Simulation summary

Crystal, Space group, Case, Functional, Result
Hf4AuGeC2, P-6m2, -, r2SCAN, average DOS within approximately ±0.2 eV of the Fermi level 0.422 states/eV per atom
CaAgBi2, "P4/nmm, tetragonal", -, HSE12, wavenumber of the lowest-lying optical phonon at the Brillouin zone centre (negative if imaginary) -46.45 cm^-1
ZrRhGa, "P-6m2, hexagonal", -, r²SCAN+SOC, E_f -0.8 eV per atom
Cd6S5Se, "R3m, rhombohedral", at 1 GPa, PBEsol, theoretical lowest direct band-gap energy E_dir 0.680 eV